Simulation summary

PBEsol run on zinc-blende AlSb, Cuᵢ, charge state +1 (remark: its small supercell probably lowers the symmetry; rough, as an atom is too loosely held to be harmonic) finished: on-site force constant of Cu along the softest direction = 0.8 eV/Å², Cu self-force constant in the principal direction of intermediate stiffness = 4.7 eV/Å², Cu self-force constant along the stiffest principal axis = 4.9 eV/Å²
r²SCAN run on rutile SnO₂, Cu_Sn, charge state -1, 2 unpaired electrons finished: on-site force constant of Cu along the softest direction = 12.8 eV/Å², Cu self-force constant in the principal direction of intermediate stiffness = 13.1 eV/Å², Cu self-force constant along the stiffest principal axis = 18.7 eV/Å²